{"formula": "CuAg5", "sg": "C2/m", "xc": "DFT (r2SCAN)", "theoretical band-gap energy [eV]": 0.0}
{"formula": "SnHf₃O₇", "sg": "#29", "xc": "DFT (r2SCAN)", "theoretical band-gap energy [eV]": 2.6}